formula  case  theory  remark  Ga 2p ΔBE spread (1σ over the 6 selected sites that are Ga) [eV]
amorphous indium gallium oxide with an atomic In:Ga ratio of 1:1  metal with a share of the trapped electrons at interstitial H (charge -1; with two electrons trapped on metals)  HSE06 ΔSCF on r²SCAN geometries  not checked against measurements; a learned potential made the glass; some sites may ionize in a larger cell; most sites include a lasting rearrangement of the glass; most sites are probably less stable than at charge +1  0.37